First-principles data

| Compound | System | Functional | Remark | ħΩ (charge +5, +5/+4 configuration coordinate) [meV] | Relaxation energy in charge state +4, from the equilibrium geometry of charge state +5 [eV] | Huang-Rhys parameter for charge state +4, from the relaxed geometry of charge state +5 | ħΩ (charge +4, +5/+4 configuration coordinate) [meV] | Emission linewidth at 0 K for electron capture by the +5 charge state [eV] |
|---|---|---|---|---|---|---|---|---|
| m-HfO2 | Br_{O}, O site with Hf coordination number 3 and average bond distance 2.08 Å, supercell moment 0 μB for charge +5, 1 μB for charge +4 | HSE06 | it has rearranged away from the named sites; one charge is never the lowest (negative U); an unsure charge correction; such values missed their lab check | 55 | 2.11 | 65 | 30 | 0.70 |